Simulation summary

When thermal ALD of CoSi2 on Si-terminated CoSi2(111) from Co2(CO)8, then SiH4 (doses: 10 Pa for 2 s then 100 Pa for 10 s, with 5 s purges) is calculated with a mean-field microkinetic model on optB88-vdW//rev-vdW-DF2 (worse than guessing on published processes) (remark: this model missed its lab check; growth from the precursor alone may be false; the model has no sink for the precursor's carbon, so any that stays limits growth; no growth of CoSi2, with solid SiC favoured; that may be false, as this functional puts deposition too far uphill), the net GPC (Co, 200 °C) is 0.0073 atoms/nm² and the net GPC (Si, 200 °C) is 0.015 atoms/nm².